{"compound": "Ca₄RhAu₂", "space_group": "R-3m", "method": "r²SCAN", "nearest neighbours (Ca–Rh) [Å]": 3.00, "nearest neighbours (Ca–Au) [Å]": 3.01}
{"compound": "MgCoSn₂V₃(PO₄)₆", "space_group": "P1", "method": "r2SCAN+U", "mean Bader charge (Mg) [e]": 1.77, "mean Bader charge (Co) [e]": 1.53, "mean Bader charge (Sn) [e]": 1.54, "mean Bader charge (V) [e]": 2.16, "mean Bader charge (P) [e]": 3.89, "mean Bader charge (O) [e]": -1.51}
{"compound": "KAgScBr₆", "space_group": "C2", "method": "r2SCAN+rVV10", "volume [Å³ per atom]": 32.2}
{"compound": "K₂Th₂S₅", "space_group": "Cmce", "method": "r2SCAN+rVV10", "band centre from the valence band top (filled shells, S 3p) [eV]": -1.83}